DFT results

Task: estimate the PBEsol on rescaled r2SCAN geometries result for a self-supporting film (orientation (111), thickness 0.76 nm) of CoSi (space group P213, no. 198) (12 atomic layers, unlike faces with the top one Co-terminated and cut 0.71 Å above the next Si layer, with 3 H atoms/nm² adsorbed in an ordered layer on the top face) (remark: not checked against measurements).
Answer: energy of adsorption per hydrogen atom from 1/2 H2, negative when bound, neglecting zero-point vibrations -0.85 eV